Computed values

freestanding (100)-oriented antipolar Pbca ZrO2 thin film with a thickness of 6 cation layers, NH3 adsorbed on both surfaces at 2 per 27 Å² each, indexed to lattice parameters 10.1, 5.3 and 5.1 Å by HSE06 on r2SCAN+rVV10 geometries (remark: not checked against measurements; the bare film is only metastable; sensitive to the arrangement of H) → ionization energy shift with respect to the bare film (referenced to the bulk band edge, average of both faces) -3.20 eV
unsupported 6-cation-layer HfO2 (110) slab cleaved from the tetragonal P42/nmc phase, NH3 adsorbed on both surfaces at 2 per 26 Å² each, indexed to lattice parameters 3.6, 3.6 and 5.2 Å by one-shot HSE06 on r2SCAN+rVV10 orbitals and geometries (remark: not checked against measurements; it may have no barrier to the lower form; the bare film was held to its symmetry; sensitive to the arrangement of H; only metastable) → ionization energy shift with respect to the bare film (referenced to the bulk band edge, average of both faces) -2.77 eV